Calculated properties

## barium niobium oxide (Ba8Nb7O24) (space group P3m1, No. 156)
DFT-r2SCAN results
heat of formation: -3.1 eV/atom

## intermetallic Fe2IrGa (space group F-43m, No. 216)
DFT-r2SCAN results
heat of formation: -0.3 eV/atom

## manganese iron iodide (Mn2FeI6) (space group C2/m, No. 12)
r²SCAN+U+rVV10 results
heat of formation: -0.7 eV/atom

## rubidium thallium tantalum selenide (RbTl2TaSe4) (space group I-42m, No. 121)
r²SCAN+rVV10 results
heat of formation: -0.9 eV/atom

## Ti4Nb3Mo4 (space group C2/m)
DFT-r2SCAN results
heat of formation: -0.1 eV/atom

## WRh2Pt (space group Amm2)
DFT-r2SCAN results
heat of formation: -0.3 eV/atom

## cesium lead plutonium chloride (CsPbPuCl6) (space group P1, No. 1)
r²SCAN+rVV10 results
heat of formation: -2.1 eV/atom

## Sr3AgAl3Ge2 (space group P-62m)
DFT-r2SCAN results
heat of formation: -0.4 eV/atom

## cobalt germanide (CoGe) (space group Pnma, No. 62)
DFT-r2SCAN results
heat of formation: -0.1 eV/atom

## C8H7NO4 (space group P21/c, No. 14)
r²SCAN+rVV10 results
heat of formation: -0.3 eV/atom

## thallium cadmium plutonium selenide (Tl2CdPuSe4) (space group P2/m, No. 10)
r²SCAN+rVV10 results
heat of formation: -0.9 eV/atom

## AgCoIrF6 (space group P-31c)
r²SCAN+U results
heat of formation: -1.7 eV/atom